5-atom Bi cluster on clean beta-phase Mo2N(001), lowest-energy structure found, unreacted with the surface; PBEsol (remark: the same calculation in r2SCAN+rVV10 missed its lab check; a much lower form may have been missed); energy gain per atom on clustering of isolated adatoms (positive if clustering is favourable) -0.37 eV; reaction energy for cluster(N) → cluster(N−1) + isolated adatom, all adsorbed -0.25 eV; binding energy per atom relative to free atoms (positive = bound) 4.11 eV; energy to split into supported clusters of 3 and 2 atoms 0.86 eV
a 6-atom Re cluster on Rh(111), lowest form found, unreacted with the surface; RPBE (remark: the same calculation in r2SCAN+rVV10 missed its lab check); energy gain per atom on clustering of isolated adatoms (positive if clustering is favourable) 1.10 eV; reaction energy for cluster(N) → cluster(N−1) + isolated adatom, all adsorbed 1.49 eV; ΔE per atom relative to bulk metal 1.35 eV; binding energy per atom relative to free atoms (positive = bound) 5.69 eV; energy to split into supported clusters of 4 and 2 atoms 2.21 eV; energy to split into supported clusters of 3 and 3 atoms 1.92 eV
a 4-atom In cluster on α-cristobalite SiO2(101) with 2.4 OSiMe3 and 2.4 OH per nm², lowest form found, unreacted with the surface; HSE06+D3(BJ)//r2SCAN+rVV10 (remark: the same calculation in r2SCAN+rVV10 missed its lab check; an atom lies within the surface; may include a change of the surface itself; includes the cost of raising sunken adatoms to the surface); energy gain per atom on clustering of isolated adatoms (positive if clustering is favourable) 0.64 eV
Cu_5 supported on Si(100)(2×1)-Cl, two Cl per dimer (one on each dimer atom), lowest-energy structure found, unreacted with the surface; rev-vdW-DF2 (remark: the same calculation in r2SCAN+rVV10 missed its lab check; an atom lies within the surface; includes the cost of raising sunken adatoms to the surface; rests on an intact structure that is metastable against reacting with the surface); energy gain per atom on clustering of isolated adatoms (positive if clustering is favourable) 0.59 eV; reaction energy for cluster(N) → cluster(N−1) + isolated adatom, all adsorbed 0.78 eV